According to r2SCAN meta-GGA, La$_3$Cu$_2$In$_3$ (space group C2/m, No. 12) has a 400–700 nm absorption cross section per volume of a sphere in water in the small-particle limit of 20 μm²/μm³ and a 700–1350 nm absorption cross section per volume of a sphere in water in the small-particle limit of 5.0 μm²/μm³. According to r2SCAN meta-GGA, TiV$_2$Co$_9$ (space group P4/mmm, No. 123) has a 400–700 nm absorption cross section per volume of a sphere in water in the small-particle limit of 7.4 μm²/μm³ and a 700–1350 nm absorption cross section per volume of a sphere in water in the small-particle limit of 2.6 μm²/μm³. According to r2SCAN meta-GGA, SrCa$_2$B$_{18}$ (space group P4/mmm, No. 123) has a 400–700 nm absorption cross section per volume of a sphere in water in the small-particle limit of 2.9 μm²/μm³ and a 700–1350 nm absorption cross section per volume of a sphere in water in the small-particle limit of 0.04 μm²/μm³. According to r2SCAN meta-GGA, Li$_2$Sc$_2$PdPtAl$_2$ (space group P-4m2, No. 115) has a 400–700 nm absorption cross section per volume of a sphere in water in the small-particle limit of 12 μm²/μm³ and a 700–1350 nm absorption cross section per volume of a sphere in water in the small-particle limit of 10 μm²/μm³. At the r2SCAN meta-GGA level, LaRh$_2$B$_2$ (space group Fddd, No. 70) shows a 400–700 nm absorption cross section per volume of a sphere in water in the small-particle limit of 12 μm²/μm³ and a 700–1350 nm absorption cross section per volume of a sphere in water in the small-particle limit of 7.9 μm²/μm³. According to r2SCAN meta-GGA, HfCu$_6$Al (space group Pmm2, No. 25) has a 400–700 nm absorption cross section per volume of a sphere in water in the small-particle limit of 14 μm²/μm³ and a 700–1350 nm absorption cross section per volume of a sphere in water in the small-particle limit of 4.6 μm²/μm³. According to r2SCAN+rVV10, NiAu$_2$Bi$_4$ (space group R-3m, No. 166) has a 400–700 nm absorption cross section per volume of a sphere in water in the small-particle limit of 12 μm²/μm³ and a 700–1350 nm absorption cross section per volume of a sphere in water in the small-particle limit of 3.0 μm²/μm³. According to r2SCAN meta-GGA, SrAg$_6$Al$_4$ (space group P-6m2, No. 187) has a 400–700 nm absorption cross section per volume of a sphere in water in the small-particle limit of 21 μm²/μm³ and a 700–1350 nm absorption cross section per volume of a sphere in water in the small-particle limit of 2.9 μm²/μm³. According to r2SCAN meta-GGA, epsilon-NbN (space group P63/mmc) has a 400–700 nm absorption cross section per volume of a sphere in water in the small-particle limit of 15 μm²/μm³ and a 700–1350 nm absorption cross section per volume of a sphere in water in the small-particle limit of 2.2 μm²/μm³. At the r2SCAN meta-GGA level, Ga5Al7 (space group C2/m) shows a 400–700 nm absorption cross section per volume of a sphere in water in the small-particle limit of 1.5 μm²/μm³ and a 700–1350 nm absorption cross section per volume of a sphere in water in the small-particle limit of 0.40 μm²/μm³. At the r2SCAN meta-GGA level, ZnGa$_5$O$_8$ (space group F-43m, No. 216) shows a 400–700 nm absorption cross section per volume of a sphere in water in the small-particle limit of 6.1 μm²/μm³ and a 700–1350 nm absorption cross section per volume of a sphere in water in the small-particle limit of 29 μm²/μm³. According to r2SCAN meta-GGA, WRu$_3$ (space group Pmmn, No. 59) has a 400–700 nm absorption cross section per volume of a sphere in water in the small-particle limit of 7.3 μm²/μm³ and a 700–1350 nm absorption cross section per volume of a sphere in water in the small-particle limit of 3.0 μm²/μm³. At the r2SCAN meta-GGA level, Y2Pt3CuAl4 (space group P-4m2) shows a 400–700 nm absorption cross section per volume of a sphere in water in the small-particle limit of 30 μm²/μm³ and a 700–1350 nm absorption cross section per volume of a sphere in water in the small-particle limit of 4.5 μm²/μm³. According to r2SCAN meta-GGA, CaRhGa$_4$ (space group Pmma, No. 51) has a 400–700 nm absorption cross section per volume of a sphere in water in the small-particle limit of 11 μm²/μm³ and a 700–1350 nm absorption cross section per volume of a sphere in water in the small-particle limit of 4.0 μm²/μm³. According to r2SCAN meta-GGA, ScZrC (space group C2/m, No. 12) has a 400–700 nm absorption cross section per volume of a sphere in water in the small-particle limit of 20 μm²/μm³ and a 700–1350 nm absorption cross section per volume of a sphere in water in the small-particle limit of 7.6 μm²/μm³. At the r2SCAN meta-GGA level, GaZr$_4$N$_2$S (space group P-6m2, No. 187) shows a 400–700 nm absorption cross section per volume of a sphere in water in the small-particle limit of 17 μm²/μm³ and a 700–1350 nm absorption cross section per volume of a sphere in water in the small-particle limit of 5.6 μm²/μm³. At the r2SCAN+rVV10 level, rock-salt TbTe shows a 400–700 nm absorption cross section per volume of a sphere in water in the small-particle limit of 31 μm²/μm³ and a 700–1350 nm absorption cross section per volume of a sphere in water in the small-particle limit of 14 μm²/μm³. According to r2SCAN meta-GGA, AgIn$_4$Bi (space group C2/m, No. 12) has a 400–700 nm absorption cross section per volume of a sphere in water in the small-particle limit of 8.1 μm²/μm³ and a 700–1350 nm absorption cross section per volume of a sphere in water in the small-particle limit of 1.9 μm²/μm³. At the r2SCAN meta-GGA level, WMoGe$_4$ (space group P4/mmm, No. 123) shows a 400–700 nm absorption cross section per volume of a sphere in water in the small-particle limit of 4.5 μm²/μm³ and a 700–1350 nm absorption cross section per volume of a sphere in water in the small-particle limit of 0.82 μm²/μm³. At the r2SCAN meta-GGA level, Ba$_2$CaPt$_4$In$_3$ (space group P-4m2, No. 115) shows a 400–700 nm absorption cross section per volume of a sphere in water in the small-particle limit of 26 μm²/μm³ and a 700–1350 nm absorption cross section per volume of a sphere in water in the small-particle limit of 7.0 μm²/μm³. At the r2SCAN meta-GGA level, Cu$_5$Zn$_2$Al$_2$ (space group C2/m, No. 12) shows a 400–700 nm absorption cross section per volume of a sphere in water in the small-particle limit of 16 μm²/μm³ and a 700–1350 nm absorption cross section per volume of a sphere in water in the small-particle limit of 4.1 μm²/μm³. At the r2SCAN meta-GGA level, Sr2IrPd3Ga4 (space group P-4m2) shows a 400–700 nm absorption cross section per volume of a sphere in water in the small-particle limit of 28 μm²/μm³ and a 700–1350 nm absorption cross section per volume of a sphere in water in the small-particle limit of 4.4 μm²/μm³. According to r2SCAN meta-GGA, ZrTaSn (space group I4/mmm, No. 139) has a 400–700 nm absorption cross section per volume of a sphere in water in the small-particle limit of 15 μm²/μm³ and a 700–1350 nm absorption cross section per volume of a sphere in water in the small-particle limit of 5.1 μm²/μm³. According to r2SCAN meta-GGA, Au$_4$GaSb (space group P-1, No. 2) has a 400–700 nm absorption cross section per volume of a sphere in water in the small-particle limit of 12 μm²/μm³ and a 700–1350 nm absorption cross section per volume of a sphere in water in the small-particle limit of 2.4 μm²/μm³.